Calculated properties

Zn2Sn3Ta2O13 [P-1], (101) surface; r²SCAN; surface energy 1.29 J/m2
TiAl7 [Fm-3m]; r²SCAN; density 3.10 g/cm³; energy above competing phases 70 meV/atom; cohesive energy 3.88 eV/atom; states at Fermi level 0.61 per eV per atom
Ba3SiTeSe4 [I4/mcm]; HSE; theoretical band gap 2.22 eV
Ag3Al5S9 [P1], no spin; r2SCAN+rVV10; volume 21.2 Å³/atom
TlInTe [P-3m1]; r2SCAN+rVV10; net moment 0.00 μB/atom
Pd2CuAg [P4/mmm]; r²SCAN; energy of formation -0.09 eV/atom
tetragonal As2O5; r2SCAN+rVV10; density 4.49 g/cm³; energy above competing phases -154 meV/atom; cohesive energy 4.17 eV/atom; vs lab value: As2O5 (P212121): cohesive energy 4.32 eV per atom; As2O5 (phase not stated): density 4.32 g/cm³ (amorphous powder)
Mo19FeSi40 [C222]; r²SCAN; largest atomic moment 1.82 μB; magnetisation 0.03 T; size of the spin polarisation at Fermi level 81 %; lead of parallel spins over the best other order 4 meV per magnetic atom
Rb3MnRh2Sn5O16 [P-1]; r²SCAN; net moment 0.00 μB/atom
LaIrO [Cmcm]; r²SCAN; shear modulus 38 GPa; Young's modulus 101 GPa
PdGeSb [P21/c], (001) surface, sites: 2; the study of adsorption in the RPA (on RPBE's orbitals and structures); energy of H on one atom less that at its best other site, in the RPA 0.00 eV
RaBa3O4 [Pm-3m]; r²SCAN; shear modulus 36 GPa; Young's modulus 92 GPa